C12H10Cl2ZnN2O4 in P-1
functional: HSE06+D3
volume: 10.5 Å^3/atom

tetragonal silver indium aluminum telluride (AgInAl2Te4) in I-4
functional: r²SCAN
remark: doubtful: it relaxed to a cell whose proportions differ from the given one's by over 8%
volume: 32.0 Å^3/atom

YPd2Al3 in P6/mmm
functional: r²SCAN+D3(BJ)
volume: 17.2 Å^3/atom

zinc blende cobalt mononitride
functional: r²SCAN
volume: 9.4 Å^3/atom